[HSE06 + SOC] Y3WB7 [Cmcm]: intrinsic c-axis conductivity normalised by the relaxation time τ at room temperature = 34 ×10¹⁸ per Ω m s, intrinsic c-axis conductivity normalised by the relaxation time τ at 600 K = 41 ×10¹⁸ per Ω m s, intrinsic c-axis conductivity normalised by the relaxation time τ at 900 K = 49 ×10¹⁸ per Ω m s